## cubic (zinc-blende) ZnS(110) with a 1:1 H2S:top-layer Zn ratio, one third of the H2S split to SH + H, Hf atom (in Cl4Hf; bonded to 4 Cl, and to 2 S of the surface) of reacted HfCl4 (turned into Cl4H2HfS (with H2S from the slab, on S and Zn)), at a coverage of 0.82/nm²
r2SCAN ΔSCF on r2SCAN+rVV10 geometries results
remark: not checked against measurements; the surface is metastable, as it has a lower form; other products may be lower; less sure for a transition metal in a compound
initial-state part of the Hf 4f7/2 shift (relative to Hf bonded to 4 Cl in gaseous HfCl4): -0.66 eV

## fluorinated m-HfO2(-111) slab with 18.3 F atoms per nm² of surface, surface Hf atom (bonded to 3 O and 4 F, and to O of the adsorbate; 2.2 Å below the adsorbate-free surface's top heavy atom) beside intact adsorbed W(CO)6, at a coverage of 0.76/nm²
r2SCAN ΔSCF on r2SCAN+rVV10 geometries results
remark: its lab check passed, but had no case like this; the surface is metastable, as it has a lower form; a bond of the surface opens; less sure for a transition metal in a compound
initial-state part of the Hf 4f7/2 shift (relative to the substrate's own line): 0.82 eV